Calculated properties

| Crystal | System | Method | Remark | Core-level Co 2p3/2 binding energy (from the Fermi level, calibrated to one measured line) [eV] |
|---|---|---|---|---|
| clean Co(0001) | surface Co atom (bonded to 9 Co, and to Al of the adsorbate; level with the adsorbate-free surface's top heavy atom; one of 3 alike) beside reacted AlCl3 (split into AlCl (on Co) and 2 × Cl (on Co)), adsorbate coverage of 1.19 per nm² | r²SCAN ΔSCF on r²SCAN+rVV10 geometries | its lab check passed, but had no case like this; its calibration, in a metal, may not carry over; other products may be lower; about the mean of a spin-split line | 778.39 |